Al$_3$Fe$_4$ (01$\bar{3}$) surface (space group P1, no. 1)
functional: r²SCAN
remark: on the second side of (01−3), next to Al and Fe
r²SCAN barrier height E$_b$ for dissociative chemisorption of gaseous N$_2$: 0.59 eV
ΔE‡_diss(N$_2$*, r²SCAN): 1.10 eV
E$_{TS}$ for N$_2$ dissociation in r2SCAN: 0.587 eV
r2SCAN dissociative adsorption energy of N$_2$ (adjacent fragments): -1.09 eV

Ta2NbS6 (space group Cmcm)
functional: r²SCAN
volumetric mass density: 5.81 g cm⁻³
E$_{compound}$ − E$_{competing}$ phases: 1 meV/atom
crystal binding energy relative to isolated atoms: 5.66 eV/atom
density of states at the Fermi level: 0.35 per eV per atom

Ga$_2$Mg$_2$BaN$_4$ (space group P4/m, no. 83)
functional: HSE06
computed E$_g$ (direct): 2.86 eV
bandgap calculated with spin–orbit coupling (SOC): 2.84 eV

Ti4NiAg (space group P4/mmm)
functional: PBEsol
mean atomic volume: 15.4 A^3/atom

Bi$_3$Sr$_6$O$_2$ (space group I4/mmm, no. 139)
functional: r2SCAN+rVV10
modulus of elasticity in shear: 18 GPa
modulus of elasticity: 48 GPa

MoMg$_3$O$_6$ (space group R$\bar{3}$, no. 148)
functional: r2SCAN+rVV10
vertical energy gap from the conduction band edge to the next band up: 0.08 eV
smallest separation ΔE$_{min}$ to the next band for near-edge hole states: 0.12 eV
smallest principal effective mass of holes: 5.34 m₀
largest principal effective mass of holes: 7.33 m₀
splitting between the spin-up and spin-down valence band maxima: 0.00 eV
energy separation to the next band at the valence band maximum: 0.32 eV

CuCdVO4 (space group Cmcm)
functional: r2SCAN+U+rVV10
heat of formation: -1.73 eV/atom

CoBiO$_3$ (space group Pnma, no. 62)
functional: r2SCAN+rVV10
volumetric mass density: 9.72 g cm⁻³
E$_{compound}$ − E$_{competing}$ phases: 80 meV/atom
crystal binding energy relative to isolated atoms: 4.50 eV/atom

Hf2Sb3Te (space group Pnnm)
functional: r²SCAN
mean atomic volume: 24.6 A^3/atom

AlRh$_7$ (space group Fm$\bar{3}$m, no. 225)
functional: r²SCAN
volumetric mass density: 11.35 g cm⁻³
E$_{compound}$ − E$_{competing}$ phases: 8 meV/atom
crystal binding energy relative to isolated atoms: 5.49 eV/atom
density of states at the Fermi level: 0.88 per eV per atom

OsTi$_7$Zn$_8$N$_{16}$ (space group P1, no. 1)
functional: r2SCANh
computed energy gap: 1.49 eV

Bi$_2$Mn$_2$Ca (space group P$\bar{3}$m1, no. 164)
functional: r²SCAN
volumetric mass density: 6.69 g cm⁻³
E$_{compound}$ − E$_{competing}$ phases: -12 meV/atom
crystal binding energy relative to isolated atoms: 3.04 eV/atom

SnP4O12 (space group Pbcn)
functional: r²SCAN
mean atomic volume: 14.1 A^3/atom

Ga$_2$Ag$_2$Se$_3$S (space group C2, no. 5)
functional: DD-RSH-CAM with spin-orbit coupling
computed energy gap: 2.16 eV

PtRu$_2$Pu$_5$ (space group I4/mcm, no. 140)
functional: r²SCAN
net spin moment: 0.00 μB per atom

InMg$_2$AgSe$_4$ (space group Cm, no. 8), F in an interstitial position (F$_{\mathrm{i}}$)
functional: a hydrogen-like model (on r2SCAN+rVV10's band mass)
remark: a hydrogen-like estimate
acceptor CTL w.r.t. VBM: 0.12 eV
min(E$_T$ − E$_V$, E$_C$ − E$_T$) for the deepest defect level: 0.12 eV

ZnCuAgSiTe$_4$ (space group I$\bar{4}$, no. 82), neutral vacancy on the Ag sublattice (V$_{\mathrm{Ag}}$), Ag-rich
functional: r2SCAN+rVV10
ΔE$_f$: -0.02 eV

La2GaTe (space group R-3m), neutral Te vacancy
functional: r2SCAN+rVV10
change in total cell magnetization due to one vacancy: 0.00 μB

Sn$_2$RuMg (space group Cmcm, no. 63)
functional: r2SCAN+rVV10
volumetric mass density: 7.69 g cm⁻³
E$_{compound}$ − E$_{competing}$ phases: 12 meV/atom
crystal binding energy relative to isolated atoms: 4.04 eV/atom
density of states at the Fermi level: 0.23 per eV per atom

Cu2PbSiS4 (space group P3221)
functional: r2SCAN+rVV10
heat of formation: -0.58 eV/atom

AgTmS$_2$ (space group I4$_1$md, no. 109)
functional: DD-RSH-CAM
remark: 4f levels left out
computed energy gap: 2.34 eV

GaCd$_2$CuSe$_4$ (102) surface (space group I$\bar{4}$2m, no. 121)
functional: r2SCAN+rVV10
ionization potential (IP): 5.26 eV

NbCuK$_2$Se$_4$ (space group Fddd, no. 70)
functional: r2SCANh
net spin moment: 0.00 μB per atom

BiGa$_2$Te (space group P4/mmm, no. 123)
functional: r2SCAN+rVV10
B$_0$: 57 GPa

Cu$_2$AgAsS$_4$ (space group I$\bar{4}$2m, no. 121)
functional: r²SCAN
vertical energy gap from the conduction band edge to the next band up: 1.55 eV
smallest separation ΔE$_{min}$ to the next band for near-edge hole states: 0.04 eV
smallest principal effective mass of holes: 0.48 m₀
largest principal effective mass of holes: 0.70 m₀
splitting between the spin-up and spin-down valence band maxima: 0.00 eV
energy separation to the next band at the valence band maximum: 0.12 eV

NbS (space group P-6m2), (21-31) surface
functional: r2SCAN+rVV10
γ$_{surf}$: 1.39 J m-2

Ni3Ir2 (space group R-3m), no spin
functional: r²SCAN
mean atomic volume: 12.2 A^3/atom

ordered LiBr$_{0.5}$Cl$_{0.5}$ (space group P3m1, no. 156)
functional: r²SCAN
modulus of elasticity in shear: 8 GPa
modulus of elasticity: 22 GPa

CoFeSi (space group Pnma, no. 62)
functional: PBEsol
volumetric mass density: 7.66 g cm⁻³
E$_{compound}$ − E$_{competing}$ phases: 59 meV/atom

Al$_2$SrSiO$_3$N$_2$ (space group P2$_1$2$_1$2$_1$, no. 19)
functional: HSE06
mean atomic volume: 12.5 A^3/atom

double perovskite ScBa$_2$SbO$_6$
functional: r²SCAN
r2SCAN electronic dielectric constant: 4.20

Al$_2$Cu$_4$Ca (space group I4/mmm, no. 139)
functional: r²SCAN
B$_0$: 102 GPa